Calculated properties

formula & symmetry & theory & remark & formation energy [eV per atom] & lab value \\
\hline
half-Heusler MnPtSn & F-43m & PET-OMATPES (a learned potential that was trained on r²SCAN), at its own relaxed structure and not DFT's & - & -0.61 & - \\
C14 ScFe2 & P63/mmc & vdW-DF-cx & - & -0.28 & - \\
MnGeO3 & Pbca & DFT (PBE) & - & -1.52 & - \\
perovskite RbMnF3 & Pm-3m & r²SCAN+D3 & - & -3.03 & - \\
A15 trichromium silicide & - & LAK & - & -0.01 & formation enthalpy = -33.7 kcal/mol (298 K) \\
vanadium(III) oxychloride (VOCl) & Pmmn & DFT (PBEsol) & - & -1.87 & formation enthalpy = -607 kJ/mol (298.15 K) \\
HgCs$_2$Se$_2$ & Pbam & PBE+D3 & - & -0.88 & - \\
LuPd3 & Pm-3m & LAK & - & -0.82 & - \\
manganese distannide (MnSn$_2$) & I4/mcm & MACE-MPA-0 (a learned potential that was trained on PBE), at its own relaxed structure and not DFT's & - & 0.01 & formation enthalpy = -27.4 kJ/mol (tetragonal, 298 K) \\
C15 V$_2$Zr & - & RPBE & - & 0.05 & - \\
α′-V$_2$NaO$_5$ & - & revPBE & - & -2.25 & - \\
BaAl4Se7 & Pc & DFT (PBEsol) & - & -1.07 & - \\
U3Si & I4/mcm & DFT (PBE) & - & -0.26 & formation enthalpy = -22 kcal/mol (298 K) \\
In$_3$CuK$_2$Se$_6$ & C2/c & PBE0 & - & -0.92 & - \\
Ta5Ge3 & I4/mcm & PET-OMat (a learned potential that was trained on PBE), at its own relaxed structure and not DFT's & - & -0.35 & - \\
silver molybdate (Ag$_2$MoO$_4$) & Fd$\bar{3}$m & revPBE+D3 & D3 may have made this false & -1.07 & formation enthalpy = -840.6 kJ/mol, or -1.245 eV/atom (298.15 K) \\